First-principles data

Compound; Symmetry; System; Theory; Remark; Result
BeInCl2; P-4m2; -; r2SCAN; -; "rigidity modulus 7 GPa; elastic modulus (E) 18 GPa"
Li6Cd5SnSb4 (130); P1, triclinic; -; r²SCAN+rVV10; -; specific surface energy 0.60 J m⁻²
CdAlGe3Si3AsS; R3m; (01-18) surface; r2SCAN; may be polar; specific surface energy 1.12 J m⁻²
Cs2LuGaO4; P1, triclinic; -; r²SCANh; -; V/N 21.2 A^3/atom